DFT results

Formula	Case	Theory	Remark	⁷¹Ga quadrupolar coupling constant C_Q [MHz]	Electric field gradient asymmetry parameter
amorphous InGaZnO4 of low density (5.24 g/cm³)	Ga atom (bonded to 4 O; 3.71 Å from the defect) at interstitial H (charge -1; as H on metal; nearest metals In at 1.8 Å, In at 1.9 Å, Zn at 2.6 Å, Ga at 2.8 Å and In at 3.4 Å)	r²SCAN	such values missed their lab check; a learned potential made the glass; usually not the lowest form at this charge; includes a lasting rearrangement of the glass; the sign means little, as η is near 1	-12.5	0.91